Simulation summary

Within DFT-r2SCAN, Y8NiAg2 in Cm is found to have an EFG Vzz (Ni) of -7.26 ×10²¹ V/m², an EFG asymmetry (Ni) of 0.53, a magnitude of the Ni quadrupole coupling constant of 28.4 MHz, a highest ν_NQR(Ni) of 14.9 MHz, an EFG Vzz (Ag) of 3.58 ×10²¹ V/m² and an EFG asymmetry (Ag) of 0.45.